Computed values

crystal; symmetry; theory; Re εr at 633 nm wavelength; imaginary permittivity ε″ at 633 nm
Sr5Ge5Si2; C2/m; DFT (r2SCAN); 5.3; 14
intermetallic NiPdAgIn; F-43m; DFT (r2SCAN); -8.8; 18
intermetallic BaIn2Ga4; Immm; DFT (r2SCAN); -3.7; 34
CuPtTe4 (copper platinum telluride); P2/m; r²SCAN+rVV10; -16; 23
intermetallic YMg2Sn; P4/mmm; DFT (r2SCAN); 6.4; 17
CrMnRhSi (chromium manganese rhodium silicide); F-43m; DFT (r2SCAN); 13; 17
Ca2Ni3GaGe4 (calcium nickel gallium germanide); P-4m2; DFT (r2SCAN); -1.2; 13
intermetallic Pd2NiAl; I4/mmm; DFT (r2SCAN); -5.9; 20